Pt (Fm-3m), B diffusing interstitially by r2SCAN+rVV10 on rescaled r2SCAN geometries (remark: the same calculation in r2SCAN missed its lab check on diffusivities; run without spin, though r2SCAN would give the crystal moments) => migration barrier for diffusion in three dimensions (without zero-point energy) 1.25 eV, migration barrier for diffusion in three dimensions (with zero-point energy from r2SCAN) 1.24 eV